DFT results

compound	space group	functional	result
Pd4Ag5	I4/mmm	r2SCAN	shear modulus G 44 GPa; E 118 GPa
monoclinic Ti7TcO16	C2/c	r2SCAN	shear modulus G 62 GPa; E 169 GPa
rhombohedral Cu7Sn6	R32	r2SCAN	shear modulus G 46 GPa; E 118 GPa
cubic neodymium iridate	Fd-3m	PBEsol	shear modulus G 74 GPa; E 198 GPa
tetragonal CoPt2Al2	I4/mmm	PBEsol	shear modulus G 73 GPa; E 196 GPa
tetragonal NbCu4Si2	P42/mnm	r2SCAN	shear modulus G 76 GPa; E 199 GPa
rhombohedral ZrTc4Ge2	R-3m	r2SCAN	shear modulus G 34 GPa; E 95 GPa
orthorhombic BaLa2PdPt2	Cmcm	r2SCAN+rVV10	shear modulus G 20 GPa; E 54 GPa
monoclinic Zr3CoSi3	C2/m	r2SCAN	shear modulus G 103 GPa; E 253 GPa
cubic La2PdPb6	Fm-3m	r2SCAN	shear modulus G 3 GPa; E 9 GPa
MoTe2O7	P21/c	r2SCAN	shear modulus G 20 GPa; E 49 GPa
hexagonal Tl2GeO3	P63/m	r2SCAN	shear modulus G 6 GPa; E 16 GPa
TlSc3S5	P21/m	r2SCAN	shear modulus G 26 GPa; E 65 GPa
Hf6Ta3Sn4C6	P-3m1	r2SCAN	shear modulus G 96 GPa
monoclinic Ti7Rh10Ga3	Cm	r2SCAN	shear modulus G 48 GPa; E 134 GPa
Pd5Te	C2/m	r2SCAN	shear modulus G 36 GPa; E 100 GPa
cubic CaCd3S4	Pm-3m	r2SCAN	shear modulus G 38 GPa; E 99 GPa
triclinic CsSiTe2	P1	r2SCAN	shear modulus G 2.4 GPa; E 6.3 GPa
Sr8O7	Cmme	r2SCAN+rVV10	shear modulus G 51 GPa; E 125 GPa
Ho5Os4Ge10	P4/mbm	r2SCAN	shear modulus G 52 GPa; E 139 GPa
NiCuZn2	P4/mmm	r2SCAN	shear modulus G 45 GPa; E 122 GPa
orthorhombic Ti5TaAlSnO	Pmn21	PBEsol	shear modulus G 66 GPa; E 172 GPa
NaLuW2O8	I-4	r2SCAN	shear modulus G 37 GPa; E 97 GPa
trigonal RbHf8N9	P-3m1	r2SCAN	shear modulus G 128 GPa; E 319 GPa